Task: estimate the DFT (PBE) result for Ti2LaBaO6 in No. 225.
Answer: volume 12.7 Å³/atom

Task: estimate the r2SCAN meta-GGA result for RhCs3O3 in No. 2 (remark: the magnetic order is undecided).
Answer: largest atomic moment 0.99 μB and lead of parallel spins over the best other order 1 meV per magnetic atom

Q: What does DFT (PBE) give for hcp In in No. 194 (no spin)?
A: The formation energy is 0.01 eV/atom.

Q: What does r²SCAN+D4 give for Ag2CO3 in No. 1?
A: The formation energy is -0.84 eV/atom.
Experimentally, Ag2CO3 (monoclinic, P21/m) has a formation enthalpy of -506 kJ/mol (298 K).

Task: estimate the DFT (PBE) result for AlNi2Si in No. 4.
Answer: calculated band gap 0.00 eV

Q: What does PBEsol+DMFT at 600 K, paramagnetic give for FeCoF6 in No. 10 (double counting: following, kelvin: 600)?
A: The paramagnet's gap by DMFT is 4.3 eV, the paramagnet's largest lasting local moment along one axis by DMFT is 4.8 μB and the largest instantaneous local moment along one axis by DMFT is 4.81 μB.

Task: estimate the DFT (PBE) result for Os4RuWTa2B2 in No. 127.
Answer: density 17.58 g/cm³, energy above competing phases 33 meV/atom, cohesive energy 8.10 eV/atom and states at Fermi level 0.22 per eV per atom

Task: estimate the r²SCAN+rVV10 result for Li5PO in No. 11.
Answer: formation energy -1.27 eV/atom

Task: estimate the r2SCAN meta-GGA result for Co2MnScC in No. 123.
Answer: formation energy -0.16 eV/atom

Task: estimate the r2SCAN meta-GGA result for Cr2Ag6O9 in No. 164.
Answer: formation energy -0.95 eV/atom

Task: estimate the r2SCAN meta-GGA result for Mo2CuO7 in No. 2.
Answer: volume 12.2 Å³/atom

Task: estimate the r2SCAN meta-GGA result for MnReLu in No. 74.
Answer: formation energy -0.21 eV/atom

Task: estimate the DFT (PBE) result for Ru2Sm in No. 191.
Answer: shear modulus 32.3 GPa and Young's modulus 89 GPa

Task: estimate the r²SCAN+rVV10 result for VLiRb2Cl6 in No. 164.
Answer: formation energy -2.09 eV/atom

Q: What does r²SCAN+U give for La2TiVO6 in C2/m?
A: The net magnetic moment is 0.00 μB/atom.

Task: estimate the r2SCAN meta-GGA result for NaPt2AlO6 in P63/mcm.
Answer: volume 13.6 Å³/atom

Task: estimate the r2SCAN meta-GGA result for Zn3Cu2Li6O8 in No. 25.
Answer: largest atomic moment 0.64 μB, magnetisation 0.00 T and lead of parallel spins over the best other order -3 meV per magnetic atom

Q: What does r2SCAN meta-GGA give for double perovskite Sr2NiTeO6 in C2/m?
A: The density is 6.15 g/cm³, the energy above competing phases is -35 meV/atom and the cohesive energy is 4.89 eV/atom.
In experiments on it, the density is 6.15 g/cm³ (monoclinic distorted perovskite, X-ray density, X-ray diffraction).

Task: estimate the r2SCAN meta-GGA result for ScKBr4 in No. 13.
Answer: volume 34.9 Å³/atom

Task: estimate the optB86b-vdW result for WO2Br2 in No. 9.
Answer: calculated excess of a free layer's least direct gap over its band gap 0.09 eV, depth of a free layer's highest filled level below the vacuum's 6.91 eV, step in the vacuum level across a free layer 0.00 eV, calculated excess of a free layer's band gap over the crystal's -0.05 eV and net moment of a free layer 0 μB per nm²

Task: estimate the DFT (PBE) result for AuCs4I3 in No. 221.
Answer: calculated least direct gap 3.48 eV

Q: What does DFT (PBEsol) give for AuAgNa2S2 in No. 15?
A: The formation energy is -0.62 eV/atom.

Task: estimate the HSE06 hybrid DFT result for antiperovskite AuRb3O.
Answer: calculated least direct gap 1.08 eV

Q: What does DFT (PBE) give for Ag2TeSe in No. 29?
A: The formation energy is -0.04 eV/atom.